With HSE12s, we obtain for Li$_4$OBr$_2$ in I4/mmm, #139 a computed bandgap energy of 6.28 eV.
With HSE06, we obtain for Gd$_{12}$AsO$_{17}$ in P31m, #157 a computed maximum bandgap in the neighbourhood of the Fermi energy of 2.202 eV, a computed E$_{LUMO}$ − E$_{HOMO}$ of 1.075 eV and a largest local spin magnetic moment μ$_{spin}$ of 6.963 μ_B.
With HSE06, we obtain for Sn at the Ta position (site 2 of 2) in orthorhombic tritantalum pentanitride (Sn doping level: 16.7%) a computed maximum bandgap in the neighbourhood of the Fermi energy of 2.276 eV and a computed E$_{LUMO}$ − E$_{HOMO}$ of 0.000 eV.
With HSE06, we obtain for the (11-20) surface of TaWMo4Al2 in R-3m (11.1 Å film) (remark: doubtful) an average DOS within approximately ±0.2 eV of the Fermi level of 0.768 states/eV per atom.